| Formula | Space group | Functional | Result |
|---|---|---|---|
| hexagonal Au2MnZr6 | P-62m | r²SCAN | unscreened Drude plasma frequency ħω_p 2.99 eV; unscreened plasma energy (minimum over polarisation directions) 2.21 eV; lowest-energy plasmon 15.00 eV; plasmonic quality factor −ε_1/ε_2 at 633 nm 0.13; opaque-surface solar absorptance α_sol 39 %; VLT (10 nm film) 27 % |
| rhombohedral HfYP2 | R-3m | r²SCAN | unscreened Drude plasma frequency ħω_p 5.26 eV; unscreened plasma energy (minimum over polarisation directions) 5.14 eV; lowest-energy plasmon 18.08 eV; opaque-surface solar absorptance α_sol 53 %; VLT (10 nm film) 48 %; spectral width of the hyperbolic regime 0.00 eV |
| Ti6Nb2Mo | P-3m1 | r²SCAN | unscreened Drude plasma frequency ħω_p 3.71 eV; unscreened plasma energy (minimum over polarisation directions) 3.64 eV; lowest-energy plasmon 9.86 eV; plasmonic quality factor −ε_1/ε_2 at 633 nm 0.13; opaque-surface solar absorptance α_sol 38 %; VLT (10 nm film) 26 % |
| rhombohedral Pd8LaCa3 | R3m | r²SCAN | unscreened Drude plasma frequency ħω_p 3.06 eV; unscreened plasma energy (minimum over polarisation directions) 2.91 eV; lowest-energy plasmon 9.12 eV; plasmonic quality factor −ε_1/ε_2 at 633 nm 0.35; opaque-surface solar absorptance α_sol 43 %; VLT (10 nm film) 30 % |
| trigonal NiAcSbH | P3m1 | r²SCAN | unscreened Drude plasma frequency ħω_p 3.70 eV; unscreened plasma energy (minimum over polarisation directions) 3.48 eV; lowest-energy plasmon 12.73 eV; opaque-surface solar absorptance α_sol 60 %; VLT (10 nm film) 49 %; spectral width of the hyperbolic regime 0.00 eV |
| orthorhombic CuPt2Nb | Pmmn | r²SCAN | unscreened Drude plasma frequency ħω_p 4.06 eV; unscreened plasma energy (minimum over polarisation directions) 3.78 eV; lowest-energy plasmon 13.44 eV; opaque-surface solar absorptance α_sol 44 %; VLT (10 nm film) 15 %; spectral width of the hyperbolic regime 0.00 eV |
| ScZr2Ru | Immm | r²SCAN | unscreened Drude plasma frequency ħω_p 4.10 eV; unscreened plasma energy (minimum over polarisation directions) 3.88 eV; lowest-energy plasmon 9.70 eV; opaque-surface solar absorptance α_sol 43 %; VLT (10 nm film) 19 %; spectral width of the hyperbolic regime 0.00 eV |
| trigonal Al2Zn2MgSr | P-3m1 | r²SCAN | unscreened Drude plasma frequency ħω_p 5.05 eV; unscreened plasma energy (minimum over polarisation directions) 4.53 eV; lowest-energy plasmon 12.01 eV; plasmonic quality factor −ε_1/ε_2 at 633 nm 0.13; opaque-surface solar absorptance α_sol 37 %; VLT (10 nm film) 14 % |